According to MS0, Ta replacing Ti in Ti2Ni3Si4 (P-3m1) (1/8 substitution) has a mean density of states in a window of roughly ±0.4 eV centred on EF of 0.391 states/eV per atom.
According to TPSS, a neutral Au-site vacancy (site 1 of 4) in Au4Ga3Sn3 (P3m1) (supercell of 40 atoms) has a mean density of states in a window of roughly ±0.4 eV centred on EF of 0.368 states/eV per atom.
According to r²SCAN, Si replacing P (3-fold site) in In3B2P2As3 (Cm) (1/6 substitution) has a mean density of states in a window of roughly ±0.4 eV centred on EF of 0.121 states/eV per atom.
At the HSE12 level, a neutral Se vacancy (site 2 of 2) in Hf2S2SeTe (P1) (24-atom cell) shows a mean density of states in a window of roughly ±0.4 eV centred on EF of 0.218 states/eV per atom.